Simulation summary

compound  space group  method  formation enthalpy [eV per atom]
rhombohedral Ga2InB2Sb5  R3m  PBEsol  0.3
monoclinic V2CdMgO7  C2  PBEsol  -2.3